Simulation summary

[ωB97M-V//r2SCAN+rVV10] α-AlF3(01-12) plus one AlF3 unit, reaction Al(CF3COO)* + 2 F* → AlF2(CF3COO)(g) at the added Al atom (originally bonded to 5 F), lateral cell area of 1.92 nm² (remark: not checked against measurements; a state may be metastable): desorption energy of the etch product = 3.34 eV
[r2SCAN+rVV10] MgF2(110), ligand transfer F* + SOCl2 → Cl* + SOFCl, which hands Cl to a top Mg atom (originally bonded to 5 F), 1.58 nm² cell (remark: the product has a lower form): length of the new Cl-Mg bond in the product = 2.44 Å
[B3LYP-D4/C-PCM] SiH(OH)2-SiH3 silicon model cluster with its Si-Si bond oxidized by CH3C(O)OOH + HF in aqueous solution, 3 additional explicit water molecules, 1 M preassociated etchant, stepwise oxidation (remark: this method missed its lab check): Gibbs energy rise at 25 °C (between the two points that set ωB97M-V's barrier) = 46.6 kJ/mol
[r2SCAN on r2SCAN+rVV10 geometries] bare Ta(110), surface Ta atom (bonded to H and 10 Ta, and to C and Pt of the adsorbate; 0.2 Å above the adsorbate-free surface's top heavy atom) beside reacted Pt(MeCp)Me3 (split into C8H13Pt (on Ta) and CH3 (on Ta)), coverage 0.81 per nm² (remark: other products may be lower): Bader charge of Ta (ground state) = 0.41 e, Bader charge of Ta (with the core hole, counting its charge) = -0.28 e